crystal	space group	case	method	remark	result
(100) Nb1 Pd7 surface	I4/mmm	9.8 Å thick layer	r²SCAN	-	density of states within about 0.2 eV of the Fermi level 0.632 states/eV per atom
C1 N7 V8 W4 Zr4	Fmm2	-	r2SCAN+SOC	-	density of states within about 0.4 eV of the Fermi level 0.464 states/eV per atom
Co1 Ga2	Fddd	-	optPBE-vdW	doubtful: it includes the strain energy of another functional's geometry	energy of formation -0.20 eV/atom
Br6 Se1 Tl2	I4/m	-	r²SCAN	-	calculated widest gap near the Fermi level 1.967 eV; calculated gap between filled and empty levels 1.967 eV
YRh2B2C	I4/mmm	(100) surface, 7.5 Å film	HSE06	-	work function 4.29 eV
Mo2GaC MAX phase	-	Sn-on-Mo substitution, 1 out of 16	PET-MAD-S 1.6 (machine-learned potential)	-	substitution energy 2.48 eV
N1 Rh1 Zr3	Cmcm	-	MGGAC	-	density of states within about 0.2 eV of the Fermi level 0.522 states/eV per atom
Al5 Ga2 P4 Sb3	R3m	-	PBEsol	-	elastic constant C33 137.1 GPa; elastic constant C44 31.53 GPa; Poisson's ratio (Hill average) 0.274; Vickers hardness (empirical estimate) 5.383 GPa
(100) I5 In2 Tl3 surface	C2/m	14.0 Å thick layer	LDA	doubtful: the cells may differ in a second way, such as a distortion that only some of them made, so their differences needn't come from the stated change	calculated band gap 1.93 eV
Ca6Zn5Sn	Immm	-	PBEsol	-	lattice constant a 5.110 Å; lattice constant b 7.392 Å; lattice constant c 15.38 Å; density 3.922 g/cm³; mean distance to the nearest neighbour 3.123 Å; mean distance from Ca to its 14 nearest neighbours 3.366 Å
Hg2 S1 Se3 Te1 Zn3	Pm	-	revPBE0	-	calculated band gap 1.37 eV
Ba5 Bi2 O2	P4/mmm	Sn-on-Bi substitution (12-fold site), 1 out of 8	PBEsol	-	calculated gap between filled and empty levels 0.000 eV
At1 F1 Pb1	-	Sb-on-Pb substitution in a sheet, 1 out of 8	r²SCAN	-	net spin moment of the cell 1 μB; largest spin moment on one atom 0.356 μB
Al1 As3 Ni12	P4/mmm	Co-on-Ni substitution (site 3 of 5), Co doping level: 4.17%	PBEsol	-	lattice constant a 3.523 Å; lattice constant c 14.18 Å; mean distance from the doped site to its 12 nearest neighbours 2.498 Å; change in volume per atom -0.191 %
Al2SiTe	I-42d	-	SevenNet-0 (machine-learned potential)	-	bulk modulus 48 GPa
Co2 Ni1 Rh1 W2	C2	-	PBEsol	-	volume 12.5 Å³/atom
Al7 As4 Ga1 P4	P1	neutral Ga on the As site (site 1 of 4), 32 atoms per supercell	r2SCAN+D4	doubtful: the moment doesn't fit the electron count, so bands are partly filled on this k-mesh	net spin moment of the cell 0.944 μB; largest spin moment on one atom 0.139 μB
MgCu5	C2/m	(110) surface, 10.0 Å film	r2SCAN+rVV10	-	surface energy 1.87 J/m2
Co2 Fe1 Ni2	I4mm	Pd-on-Co substitution (next to 8 Co and 4 Fe), 1 out of 18	r2SCAN+rVV10	-	density of states within about 0.4 eV of the Fermi level 0.849 states/eV per atom; spin polarisation near the Fermi level -66.40 %; net spin moment of the cell 68.7 μB; largest spin moment on one atom 2.963 μB
Al1 O6 Si2	C222	neutral Al monovacancy, 36 atoms per supercell	BLYP	-	density of states within about 0.4 eV of the Fermi level 0.700 states/eV per atom
Mn1 Pd2 Pt1	P4/mmm	Cr-on-Mn substitution, 1 out of 8	r²SCAN	-	substitution energy 0.93 eV
(110) Ni5 Pt4 surface	C2/m	6.7 Å thick layer	r²SCAN	-	net moment 0.73 μB/atom
(11-20) Nb3 Pd1 S6 surface	R-3	11.6 Å thick layer	r²SCAN	-	surface energy 0.40 J/m2
triclinic IrTe2	P-1	(001) surface, 8.5 Å film	r²SCAN	-	surface energy 0.63 J/m2
Hf2 Mg3 N6 Ta1	C2/m	neutral Hf on the Mg site (site 1 of 2), 36-atom supercell, elemental reference states	PBEsol	-	defect formation energy -1.62 eV
Ni1 Y1 Zn4	P-6m2	Ga-on-Zn substitution (8-fold site), Ga doping level: 12.5%	BEEF-vdW	-	density of states within about 0.4 eV of the Fermi level 0.490 states/eV per atom
RbNaMgCdBi2	Pmm2	-	LDA	doubtful: it includes the strain energy of another functional's geometry	energy of mixing from RbNaMg2Bi2 and RbNaCd2Bi2 in the P4mm structure -9.991 meV/atom
(100) Ag1 Al2 Co1 surface	I-4m2	11.0 Å thick layer	PET-OMat-S (machine-learned potential)	-	surface energy 1.42 J/m2
Zr2ZnGa3	R-3m	neutral Zn-on-Ga antisite, 24-atom cell	HSEsol+SOC	-	density of states within about 0.4 eV of the Fermi level 0.405 states/eV per atom
Ge1 Nb4 Se8	C2/m	sheet, 1-layer slab	HSE06	-	density of states within about 0.2 eV of the Fermi level 0.375 states/eV per atom
Sc3Ru2Ni	P4/mmm	(110) surface, 4.5 Å film	vdW-DF-cx	doubtful: it includes the strain energy of another functional's geometry	surface energy 2.03 J/m2
In6 Pt1	P4/mmm	neutral In monovacancy (site 1 of 3), 28-atom cell, Pt-rich growth conditions	PET-OMat-S (machine-learned potential)	doubtful: it relaxed to a cell whose proportions differ from the given one's by over 8%	defect formation energy -0.24 eV